Simulation summary

Within r²SCAN+rVV10, bromine-modified α-Al2O3(0001) (5.1 O/nm² of the bare surface replaced, each by 2 Br) (1.37 nm² cell) (remark: a rebuilt layer, which a real surface needn't reach; from a provisional projection) is found to have an arithmetic mean of the Br-Al ICOHP over added Br atoms bonded to 1 Al of -6.67 eV and a ⟨ICOBI⟩(Br–Al), added Br, CN_Al = 1 of 0.90.